Calculations on dissociative electron attachment to gas-phase WH2F3 yielding WH2F2⁻ + F with r2SCAN-D4//ωB97X-D3(BJ) (remark: not checked against measurements; a ground state's spin is unsure) yield a 0 K thermochemical threshold energy of 4.06 eV.
With PBE0-D3(BJ)//ωB97X-D3(BJ), we obtain for the gas-phase dissociative electron attachment e⁻ + AlHF → AlH + F⁻ (remark: not checked against measurements) a 0 K thermochemical threshold energy of 2.04 eV.
With r2SCAN-D4//ωB97X-D3(BJ), we obtain for the HfCl⁺ + NH2⁻ channel in the electron-impact ion-pair dissociation of gas-phase HfCl(NH2) (remark: not checked against measurements; the spin-orbit correction may lower a closed shell slightly too much) a 0 K thermochemical threshold energy of 10.84 eV.
Calculations on the gas-phase ion-pair formation e⁻ + SeI → Se⁺ + I⁻ + e⁻ with ωB97M-V//ωB97X-D3(BJ) (remark: not checked against measurements) yield a 0 K thermochemical threshold energy of 8.65 eV.
With CCSD(T)//ωB97X-D3(BJ), we obtain for dissociative electron attachment to gas-phase HfH3 yielding HfH2⁻ + H (remark: not checked against measurements) a 0 K thermochemical threshold energy of 2.45 eV.
With B2GP-PLYP-D3(BJ)//ωB97X-D3(BJ), we obtain for the gas-phase dissociative ionization e⁻ + Zr(OMe)4(OH2) → Zr(OMe)3(OH2)⁺ + OCH3 + 2 e⁻ (remark: not checked against measurements) a 0 K thermochemical threshold energy of 9.37 eV.
Calculations on dissociative electron attachment to gas-phase IrCl(CO)2 yielding Ir(CO)2⁻ + Cl with r2SCAN-D4//ωB97X-D3(BJ) (remark: not checked against measurements) yield a 0 K thermochemical threshold energy of 1.93 eV.
Calculations on the gas-phase ion-pair formation e⁻ + AlBr3(NHMe2) → AlBr3⁻ + HNMe2⁺ + e⁻ with ωB97M-V//ωB97X-D3(BJ) (remark: not checked against measurements) yield a 0 K thermochemical threshold energy of 8.58 eV.
With B2GP-PLYP-D3(BJ)//ωB97X-D3(BJ), we obtain for the gas-phase ion-pair formation e⁻ + SnMe3Cl → SnMe3⁺ + Cl⁻ + e⁻ (remark: not checked against measurements) a 0 K thermochemical threshold energy of 7.02 eV.
With CCSD(T)//ωB97X-D3(BJ), we obtain for dissociative electron attachment to gas-phase BeF2 yielding F⁻ and BeF (remark: not checked against measurements) a 0 K thermochemical threshold energy of 3.92 eV.
Calculations on the gas-phase dissociative ionization e⁻ + (CH2SiH2)3 → C3H11Si3 (SMILES [CH]1[SiH2]C[SiH2]C[SiH2]1) + H⁺ + 2 e⁻ (parent molecule: 1,3,5-trisilacyclohexane) with r2SCAN-D4//ωB97X-D3(BJ) (remark: not checked against measurements) yield a 0 K thermochemical threshold energy of 17.59 eV.
Calculations on the gas-phase ion-pair formation e⁻ + AlMeBr2 → AlBr2⁻ + CH3⁺ + e⁻ with B2GP-PLYP-D3(BJ)//ωB97X-D3(BJ) (remark: not checked against measurements) yield a 0 K thermochemical threshold energy of 10.79 eV.
Calculations on the gas-phase electron-impact dissociative ionization CFCl2Br + e⁻ → Br⁺ + CFCl2 + 2e⁻ with r2SCAN-D4//ωB97X-D3(BJ) yield a 0 K thermochemical threshold energy of 14.20 eV.
Calculations on the gas-phase dissociative electron attachment e⁻ + SnMe3(OCH2CF3) → SnMe2(OCH2CF3) + CH3⁻ with ωB97M-V//ωB97X-D3(BJ) (remark: not checked against measurements) yield a 0 K thermochemical threshold energy of 2.92 eV.
With B2GP-PLYP-D3(BJ)//ωB97X-D3(BJ), we obtain for dissociative electron attachment to gas-phase SCl3 yielding SCl2⁻ + Cl (remark: not checked against measurements) a 0 K thermochemical threshold energy of -1.40 eV.
Calculations on the gas-phase dissociative electron attachment e⁻ + SiHFBr → SiFBr + H⁻ with B2GP-PLYP-D3(BJ)//ωB97X-D3(BJ) (remark: not checked against measurements) yield a 0 K thermochemical threshold energy of 1.38 eV.
With CCSD(T)//ωB97X-D3(BJ), we obtain for the gas-phase dissociative electron attachment e⁻ + RhMe(CO)2 → Rh(CO)2 + CH3⁻ (remark: not checked against measurements) a 0 K thermochemical threshold energy of 2.30 eV.
Calculations on O-atom loss on electron ionization of gaseous WOBr4 (products: WBr4⁺ + O + 2 e⁻) with PBE0-D3(BJ)//ωB97X-D3(BJ) (remark: not checked against measurements) yield a 0 K thermochemical threshold energy of 13.53 eV.
With ωB97M-V//ωB97X-D3(BJ), we obtain for the gas-phase ion-pair dissociation e⁻ + SiHBrI → SiBrI⁺ + H⁻ + e⁻ (remark: not checked against measurements) a 0 K thermochemical threshold energy of 10.18 eV.
Calculations on O-atom loss on electron ionization of gaseous SiOF2 (products: SiF2⁺ + O + 2 e⁻) with CCSD(T)//ωB97X-D3(BJ) (remark: not checked against measurements) yield a 0 K thermochemical threshold energy of 16.00 eV.
With B2GP-PLYP-D3(BJ)//ωB97X-D3(BJ), we obtain for the gas-phase dissociative electron attachment e⁻ + TiCp(NMe2)3 → Ti(NMe2)3 + Cp⁻ (remark: not checked against measurements) a 0 K thermochemical threshold energy of 1.92 eV.
With CCSD(T)//ωB97X-D3(BJ), we obtain for the gas-phase ion-pair formation e⁻ + SiEt(OMe)2 → Si(OMe)2⁺ + C2H5⁻ + e⁻ (remark: not checked against measurements) a 0 K thermochemical threshold energy of 10.32 eV.
With B2GP-PLYP-D3(BJ)//ωB97X-D3(BJ), we obtain for the gas-phase dissociative electron attachment e⁻ + VCl3(SH) → VCl3 + SH⁻ (remark: not checked against measurements) a 0 K thermochemical threshold energy of 0.45 eV.
With ωB97M-V//ωB97X-D3(BJ), we obtain for the gas-phase dissociative ionization e⁻ + SO2(OH) → SO(OH) + O⁺ + 2 e⁻ (remark: not checked against measurements) a 0 K thermochemical threshold energy of 17.50 eV.